Calculated properties

HSE06 + spin-orbit coupling run on Mg(IO3)2 in P21, p-type transport (remark: The holes are so heavy that they may hop rather than move in bands, which the calculation assumes) finished: maximum PF/τ at 300 K = 10 ×10¹⁰ W/(m K² s), maximum PF/τ at 600 K = 15 ×10¹⁰ W/(m K² s), maximum PF/τ at 900 K = 16 ×10¹⁰ W/(m K² s)